| Compound | Case | Functional | on-site force constant of Zn along the softest direction [eV/Å²] | Middle eigenvalue of the on-site force-constant matrix of Zn [eV/Å²] | on-site spring constant k_max of zinc in the direction of greatest stiffness [eV/Å²] |
|---|---|---|---|---|---|
| rock-salt MgO | interstitial zinc atom, neutral charge state | r2SCAN meta-GGA | 11.3 | 11.3 | 25.0 |